Computed values

Task: estimate the r²SCAN-D4//ωB97X-D3(BJ) result for the gas-phase ion-pair formation e⁻ + As(OMe) → As⁻ + OCH3⁺ (rearranged) + e⁻ (remark: not checked against measurements).
Answer: 0 K thermochemical threshold energy 9.24 eV

Q: What does ωB97M-V//ωB97X-D3(BJ) give for the gas-phase dissociative electron attachment e⁻ + InF3(NCMe) → InF3⁻ + MeCN (NCMe: acetonitrile) (remark: not checked against measurements)?
A: The 0 K thermochemical threshold energy is -1.35 eV.

Task: estimate the B2GP-PLYP-D3(BJ)//ωB97X-D3(BJ) result for the gas-phase dissociative ionization e⁻ + ZrFCl2 → ZrCl2⁺ + F + 2 e⁻ (remark: not checked against measurements).
Answer: 0 K thermochemical threshold energy 14.05 eV

Q: What does r²SCAN-D4//ωB97X-D3(BJ) give for the gas-phase dissociative ionization e⁻ + AlCl3(NH3) → AlCl3 + NH3⁺ + 2 e⁻ (remark: not checked against measurements)?
A: The 0 K thermochemical threshold energy is 11.53 eV.

Q: What does r²SCAN-D4//ωB97X-D3(BJ) give for the gas-phase dissociative ionization e⁻ + ZrCpMe3 → ZrMe3 + Cp⁺ + 2 e⁻ (remark: not checked against measurements)?
A: The 0 K thermochemical threshold energy is 12.40 eV.

Task: estimate the PBE0-D3(BJ)//ωB97X-D3(BJ) result for the gas-phase dissociative ionization e⁻ + Al(OMe)3 → Al(OMe)2⁺ + OCH3 + 2 e⁻ (remark: not checked against measurements).
Answer: 0 K thermochemical threshold energy 11.54 eV

Task: estimate the PBE0-D3(BJ)//ωB97X-D3(BJ) result for the gas-phase dissociative electron attachment e⁻ + SiF4(NH3) → SiF3(NH3)⁻ (as loosely held pieces) + F (remark: not checked against measurements).
Answer: 0 K thermochemical threshold energy 4.52 eV

Task: estimate the B2GP-PLYP-D3(BJ)//ωB97X-D3(BJ) result for ion-pair production in the gas phase (e + GeF₄(OH₂) → H₂O⁺ + GeF₄⁻ + e) (remark: not checked against measurements).
Answer: 0 K thermochemical threshold energy 11.37 eV

Q: What does r²SCAN-D4//ωB97X-D3(BJ) give for the dissociation of an isolated VO(OH)₂ molecule into V(OH)₂ and O⁻ upon capture of a free electron (remark: not checked against measurements)?
A: The 0 K thermochemical threshold energy is 4.98 eV.

Q: What does B2GP-PLYP-D3(BJ)//ωB97X-D3(BJ) give for the gas-phase dissociative ionization e⁻ + SiCpF2 → SiCpF + F⁺ + 2 e⁻ (remark: not checked against measurements)?
A: The 0 K thermochemical threshold energy is 21.70 eV.

Task: estimate the PBE0-D3(BJ)//ωB97X-D3(BJ) result for the gas-phase dissociative ionization e⁻ + AuMe2 → AuMe + CH3⁺ + 2 e⁻ (remark: not checked against measurements).
Answer: 0 K thermochemical threshold energy 11.12 eV

Q: What does ωB97M-V//ωB97X-D3(BJ) give for the gas-phase dissociative electron attachment e⁻ + CuH(dmap) → Cu(dmap)⁻ + H (dmap: 1-dimethylamino-2-propoxo) (remark: not checked against measurements)?
A: The 0 K thermochemical threshold energy is 1.93 eV.

Q: What does PBE0-D3(BJ)//ωB97X-D3(BJ) give for the gas-phase dissociative ionization e⁻ + Rh(CO)3(NO) → Rh(CO)3⁺ + NO + 2 e⁻ (remark: not checked against measurements)?
A: The 0 K thermochemical threshold energy is 8.96 eV.

Task: estimate the B2GP-PLYP-D3(BJ)//ωB97X-D3(BJ) result for the gas-phase ion-pair dissociation e⁻ + CHF₂CH₂ → C₂H₃F⁺ + F⁻ + e⁻ (parent molecule: 2,2-difluoroethyl radical) (remark: not checked against measurements).
Answer: 0 K thermochemical threshold energy 9.03 eV

Task: estimate the B2GP-PLYP-D3(BJ)//ωB97X-D3(BJ) result for the gas-phase dissociative electron attachment e⁻ + Al(tBu) → Al⁻ + tBu (remark: not checked against measurements).
Answer: 0 K thermochemical threshold energy 2.13 eV

Q: What does CCSD(T)//ωB97X-D3(BJ) give for the gas-phase dissociative ionization e⁻ + BMeF → BF + CH3⁺ + 2 e⁻ (remark: not checked against measurements)?
A: The 0 K thermochemical threshold energy is 11.79 eV.